Computed values

optB88-vdW//rev-vdW-DF2 gives CH3OH* → CH2OH* + H* on Ru(10-15) with 2.4 Me-amd per nm² (1.69 nm² cell, Me-amd: N,N'-dimethylacetamidinate) (remark: the same calculation in rev-vdW-DF2 missed its lab check on clean surfaces' barriers) a forward activation barrier from the adsorbed reactant of 0.75 eV and a reverse reaction barrier with respect to separately adsorbed products of 0.84 eV. r2SCAN+rVV10//rev-vdW-DF2 gives the formation of CHOH* and O* from HCOOH* on the Rh(111) slab with Cp preadsorbed at a surface density of 1.9 nm⁻² (1.57 nm² surface supercell) (remark: the same calculation in rev-vdW-DF2 missed its lab check on clean surfaces' barriers; an adsorbed state may be short-lived; the slab's lower magnetic state isn't used) a forward activation barrier from the adsorbed reactant of 0.90 eV. RPBE//rev-vdW-DF2 gives the reaction HF* → F* + H* on Al-terminated RuAl(100) precovered with 14.9 F per nm² (1.07 nm² cell) (remark: the surface itself rearranges; the layer rearranges into a higher form than its reference, and a lower one may exist) a forward activation barrier from the adsorbed reactant of 1.25 eV, a reverse reaction barrier with respect to separately adsorbed products of 1.55 eV and a transition-state energy relative to the gas-phase reactant of 1.07 eV. rev-vdW-DF2 predicts that the reaction CH3OH* → CH2OH* + H* on Mo(110) precovered with 1.7 C6H6 per nm² (1.75 nm² cell) (remark: this method missed its lab check on clean surfaces' barriers) has a forward activation barrier from the adsorbed reactant of 0.66 eV and a reverse reaction barrier with respect to separately adsorbed products of 1.25 eV. rev-vdW-DF2 predicts that the reaction Cu(P(CH3)3)(acac)* → Cu(acac)* + P(CH3)3* on Al-terminated θ-CuAl2(001) precovered with 16.4 H per nm² (1.83 nm² cell, acac: acetylacetonate) (remark: this method missed its lab check on clean surfaces' barriers; the surface itself rearranges; a bond is so stretched that an adsorbate may be little more than its pieces; the layer rearranges into a higher form than its reference, and a lower one may exist; an adsorbed state may be short-lived; it may split as it lands; the saddle has no imaginary mode on a rigid slab; may include a further rebuilding of the surface) has a forward activation barrier from the adsorbed reactant of 0.87 eV. r2SCAN+rVV10//rev-vdW-DF2 gives the reaction Ir(cod)(Cp)* → Ir(Cp)* + cod* on Ir(211) precovered with 5.5 H per nm² (1.82 nm² cell, cod: 1,5-cyclooctadiene) (remark: the same calculation in rev-vdW-DF2 missed its lab check on clean surfaces' barriers; an adsorbate's ring lies on the surface, and has nearly left its metal; the barrier may be far too high, as the path may not begin at the reactant's lowest pose; DFT didn't follow the whole path) a forward activation barrier from the adsorbed reactant of 2.11 eV. r2SCAN+rVV10//rev-vdW-DF2 gives the decomposition of adsorbed SiCl4 to adsorbed SiCl3 and adsorbed Cl on silicon-terminated C54 TiSi2(111) with 13.2 preadsorbed fluorine atoms per square nanometer (1.36 nm² surface supercell) (remark: the same calculation in rev-vdW-DF2 missed its lab check on clean surfaces' barriers; the surface itself rearranges; the layer rearranges into a lower form than its reference; the layer has a lower arrangement that the search missed; the barrier may be too high, as the path starts above the reactants' lowest state; counts from the reactant's rearranged layer; the top may be too high, as its layer is in a higher form than the reactant's; the search may have missed a lower arrangement of the layer; may include a further rebuilding of the surface; the layer is metastable) a forward activation barrier from the adsorbed reactant of 2.87 eV.